Calculated properties

We ran r2SCAN+rVV10 on TaOs2Al (Fm-3m) and found that its E_f is -0.7 eV atom⁻¹. When LaBiAl2O6 (P-3m1) is calculated with DFT-PBE (remark: doubtful: it includes the strain energy of another functional's geometry), the E_f is -2.5 eV atom⁻¹. We ran DFT-PBEsol on Nb4N5 (I4/m) and found that its E_f is -1.3 eV atom⁻¹. We ran DFT-PBEsol on Ti2Ta3NbN6 (P-6m2) and found that its E_f is -1.5 eV atom⁻¹. We ran DFT-PBE on CuPt-ordered In2PAs (R3m) and found that its E_f is -0.2 eV atom⁻¹. When Ag2Bi (P6/mmm) is calculated with PBE+D3(BJ), the E_f is 0.2 eV atom⁻¹. We ran DFT-r2SCAN on Ca2BiTaO6 (P4/mmm) (remark: doubtful: it includes the strain energy of another functional's geometry) and found that its E_f is -2.4 eV atom⁻¹. We ran MACE-MPA-0+D3(BJ) (machine-learned potential) on ordered Sn0.8Si0.2Se2 (P-3m1) and found that its E_f is -0.4 eV atom⁻¹. In experiments on SiC (cubic, beta, F-43m), the formation enthalpy is -65.3 kJ/mol (298.15 K). When 10H-SiC (P3m1) is calculated with DFT-PBEsol, the E_f is -0.3 eV atom⁻¹. We ran DFT-r2SCAN on MnNiF4 (Cmmm) (remark: doubtful: it includes the strain energy of another functional's geometry) and found that its E_f is -2.6 eV atom⁻¹. We ran RPBE on PtPdSi (P-43m) (remark: doubtful: it includes the strain energy of another functional's geometry) and found that its E_f is -0.7 eV atom⁻¹. We ran DFT-r2SCAN on CaMgTi2P4 (P4/mmm) and found that its E_f is -0.9 eV atom⁻¹. We ran rev-vdW-DF2 on Mg2Hg2SSeTe2 (P4mm) and found that its E_f is -0.5 eV atom⁻¹. We ran DFT-PBE on Sc3SnGe (Pm-3m) and found that its E_f is -0.4 eV atom⁻¹. When InB7N8 (Imm2) is calculated with DFT (LDA) (remark: doubtful: it includes the strain energy of another functional's geometry), the E_f is -0.9 eV atom⁻¹. We ran PBE+D3 on InLiO (P4/mmm) and found that its E_f is -1.2 eV atom⁻¹. When LaNi2Sn2 (I4/mmm) is calculated with rev-vdW-DF2, the E_f is -0.6 eV atom⁻¹. When ordered GaAs0.6Sb0.4 (R3m) is calculated with DFT-r2SCAN (remark: doubtful: it includes the strain energy of another functional's geometry), the E_f is -0.3 eV atom⁻¹. When CaIn2 (Fd-3m) is calculated with DFT (LDA), the E_f is -0.4 eV atom⁻¹. We ran PET-OMat-S (machine-learned potential) on Zr2HfN3 (Immm) and found that its E_f is -1.8 eV atom⁻¹. We ran MACE-MPA-0 (machine-learned potential) on WSnSi (Cmcm) and found that its E_f is 0.3 eV atom⁻¹. We ran optB88-vdW on a sheet of WSe2 and found that its E_f is -0.5 eV atom⁻¹. When In2GeSiO7 (Cm) is calculated with DFT-PBE, the E_f is -1.9 eV atom⁻¹. We ran MACE-MPA-0 (machine-learned potential) on YScInN3 (I4mm) and found that its E_f is -1.1 eV atom⁻¹.